ZnZrPd₂ (space group P6₃/mmc) by PET-OMAD-S (machine-learned potential) -> elastic constant C44 31.33 GPa, Poisson's ratio (Hill average) 0.367, longitudinal speed of sound in a polycrystal 4.642 km/s, transverse speed of sound in a polycrystal 2.130 km/s, elastic Debye temperature 280.1 K
Ni5Cu7 (space group Cmmm) by r2SCAN meta-GGA (remark: doubtful) -> energy of formation 0.0 eV per atom
CuFePb (space group P4/nmm) by rVV10 (remark: without LO-TO splitting) -> top optical phonon 205 cm⁻¹
MnFeCo₆ (space group Cmmm) by MEAM (force field) -> lowest optical phonon at the zone centre (negative if imaginary) 114.0 cm⁻¹